Simulation summary

PBEsol+DMFT gives the neutral point defect v_{F} in HgMnF6 [R-3] (32-atom cell) a largest long-lived d-shell local moment in the paramagnetic state of 3.916 μ_B and a largest unscreened (instantaneous) d-shell local moment of 3.978 μ_B.

PBEsol+DMFT gives a CoIn6Bi2(10-10) slab [P-62m] (6.9 Å film) a largest long-lived d-shell local moment in the paramagnetic state of 0.459 μ_B, a largest unscreened (instantaneous) d-shell local moment of 1.465 μ_B and a quasiparticle mass renormalisation of 1.305.

PBEsol+DMFT gives FeCoAl2 [P4/mmm] a largest long-lived d-shell local moment in the paramagnetic state of 0.485 μ_B and a largest unscreened (instantaneous) d-shell local moment of 1.670 μ_B.

PBEsol+DMFT gives FeC6N6H8O2 [C2/m] a largest long-lived d-shell local moment in the paramagnetic state of 3.799 μ_B and a largest unscreened (instantaneous) d-shell local moment of 3.833 μ_B.

PBEsol+DMFT gives Zn substituting for Cu (6-fold site) in LaCu7O12 [Im-3] (1 in 14) a largest long-lived d-shell local moment in the paramagnetic state of 0.164 μ_B and a largest unscreened (instantaneous) d-shell local moment of 0.981 μ_B.

PBEsol+DMFT predicts that InNiBi [F-43m] has a largest long-lived d-shell local moment in the paramagnetic state of 0.051 μ_B and a largest unscreened (instantaneous) d-shell local moment of 0.950 μ_B.

PBEsol+DMFT predicts that a Mg3RhAg2(110) slab [P4/mmm] (11.2 Å film) has a largest long-lived d-shell local moment in the paramagnetic state of 0.048 μ_B, a largest unscreened (instantaneous) d-shell local moment of 0.936 μ_B and a quasiparticle mass renormalisation of 1.032.

PBEsol+DMFT predicts that the point defect Ga_{Co} (site 1 of 5) in Fe3Co5 [P4mm] (1 in 20) has a largest long-lived d-shell local moment in the paramagnetic state of 2.385 μ_B and a largest unscreened (instantaneous) d-shell local moment of 2.668 μ_B.

PBEsol+DMFT gives MnAuCuAl [F-43m] a largest long-lived d-shell local moment in the paramagnetic state of 3.556 μ_B and a largest unscreened (instantaneous) d-shell local moment of 3.686 μ_B.

PBEsol+DMFT gives the neutral point defect v_{Ca} (site 1 of 2) in Ca3CrN3 [Cmcm] (28-atom cell) a largest long-lived d-shell local moment in the paramagnetic state of 0.952 μ_B and a largest unscreened (instantaneous) d-shell local moment of 1.809 μ_B.

PBEsol+DMFT gives a SrTiIr(100) slab [P4/nmm] (6.4 Å film) a largest long-lived d-shell local moment in the paramagnetic state of 0.440 μ_B, a largest unscreened (instantaneous) d-shell local moment of 1.646 μ_B and a quasiparticle mass renormalisation of 1.215.

PBEsol+DMFT gives Ti3Nb2 [I4/mmm] a largest long-lived d-shell local moment in the paramagnetic state of 0.240 μ_B and a largest unscreened (instantaneous) d-shell local moment of 1.777 μ_B.

PBEsol+DMFT gives RuNi6Zn [P4/mmm] a largest long-lived d-shell local moment in the paramagnetic state of 0.412 μ_B and a largest unscreened (instantaneous) d-shell local moment of 1.564 μ_B.

PBEsol+DMFT gives the neutral point defect Va_{V} (8-fold site) in V5P3 [P6_3/mcm] (32-atom cell) a largest long-lived d-shell local moment in the paramagnetic state of 0.355 μ_B and a largest unscreened (instantaneous) d-shell local moment of 1.922 μ_B.

PBEsol+DMFT predicts that MgFe6Ge4 [R-3m] has a largest long-lived d-shell local moment in the paramagnetic state of 1.280 μ_B, a largest unscreened (instantaneous) d-shell local moment of 2.061 μ_B and a quasiparticle mass renormalisation of 3.044.

PBEsol+DMFT gives S substituting for Cl in K4MnCl6 [Im-3m] (1 in 18) a largest long-lived d-shell local moment in the paramagnetic state of 4.870 μ_B and a largest unscreened (instantaneous) d-shell local moment of 4.883 μ_B.